Task: estimate the SOGGA11 result for orthorhombic In4GaBSb6 (C222).
Answer: mean density of states in a window of roughly ±0.4 eV centred on E_F 0.115 states/eV per atom

Task: estimate the DFT-r2SCAN result for orthorhombic BeZn2O3 (Cmc21).
Answer: highest Γ-point phonon frequency of the simulation cell 735.1 1/cm and ΔE_mix vs. P63mc BeO and P63mc ZnO 20.77 meV per atom

Task: estimate the rSCAN result for cubic Au4InPd7 (P-43m) (remark: doubtful: the cell and its end members may not have kept one structure).
Answer: ΔE_mix vs. Fm-3m AuIn2 and Fm-3m AuPd2 -121.5 meV per atom

Q: What does evGW@r2SCAN give for R-diniobium pentoxide (uniaxial strain ε = -2% along [010])?
A: The calculated energy gap is 4.56 eV.
When unstrained Nb2O5 (U3O8 type) is measured, the band gap is 3.3 eV.